DFT results

compound & system & theory & remark & result \\
\hline
gas-phase reaction Hf(MeCp)(NH2)3 → Hf(MeCp)(NH2)2 + NH2 & - & r2SCAN-D4//PBE0-D3(BJ) & not checked against measurements & bond dissociation enthalpy at 298 K 406.1 kJ/mol \\
the gas-phase reaction Zr(NMe2)(OMe)3 → Zr(NMe2)(OMe)2 + OMe & - & ωB97M-V//PBE0-D3(BJ) & not checked against measurements & bond dissociation enthalpy at 298 K 464.0 kJ/mol; Gibbs energy of reaction at 298 K and 1 bar 415 kJ/mol; Gibbs energy of reaction at 500 K and 1 bar 378 kJ/mol; Gibbs energy of reaction at 700 K and 1 bar 342 kJ/mol \\
gas-phase reaction GaCl2(OSiH3) → GaCl(OSiH3) + Cl & - & ωB97M-V//PBE0-D3(BJ) & not checked against measurements & bond dissociation enthalpy at 298 K 406.3 kJ/mol; Gibbs energy of reaction at 298 K and 1 bar 367 kJ/mol; Gibbs energy of reaction at 500 K and 1 bar 339 kJ/mol; Gibbs energy of reaction at 700 K and 1 bar 312 kJ/mol \\
gas-phase reaction SiMe(NMe2)3 → Si(NMe2)3 + Me & - & ωB97M(2)//PBE0-D3(BJ) & - & bond dissociation enthalpy at 298 K 393.0 kJ/mol \\
gas-phase reaction SiCl2(thf) → SiCl2 + THF & thf: tetrahydrofuran & r2SCAN-D4//PBE0-D3(BJ) & not checked against measurements & bond dissociation enthalpy at 298 K 79.9 kJ/mol \\
the gas-phase reaction Sb(NH2)3 → Sb(NH2)2 + NH2 & - & PBE0-D3(BJ) & not checked against measurements & bond dissociation enthalpy at 298 K 280.1 kJ/mol; reaction entropy at 298 K and 1 bar 166 J/(mol K) \\
gas-phase reaction GeMe2(NMe2)2 → GeMe2(NMe2) + NMe2 & - & ωB97M(2)//PBE0-D3(BJ) & not checked against measurements & bond dissociation enthalpy at 298 K 316.3 kJ/mol \\
gas-phase reaction SiF4(SMe2) → SiF4 + Me2S & - & r2SCAN-D4//PBE0-D3(BJ) & not checked against measurements; a ligand is only loosely held & bond dissociation enthalpy at 298 K 16.0 kJ/mol \\
gas-phase reaction Mg(SMe)2 → Mg(SMe) + SMe & - & ωB97M(2)//PBE0-D3(BJ) & not checked against measurements & bond dissociation enthalpy at 298 K 300.8 kJ/mol \\
gas-phase reaction NiI → Ni + I & - & PBE0-D3(BJ) & spin-orbit coupling is treated only roughly; a ground state's spin is unsure & bond dissociation enthalpy at 298 K 271.6 kJ/mol; reaction entropy at 298 K and 1 bar 96 J/(mol K) \\
the gas-phase reaction SiH3Me → SiH2Me + H & - & PBE0-D3(BJ) & - & bond dissociation enthalpy at 298 K 368.0 kJ/mol; reaction entropy at 298 K and 1 bar 127 J/(mol K) \\
the gas-phase reaction Si(CH2Ph)(NMe2)3 → Si(NMe2)3 + CH2Ph & - & CCSD(T)//PBE0-D3(BJ) & - & bond dissociation enthalpy at 298 K 338.2 kJ/mol \\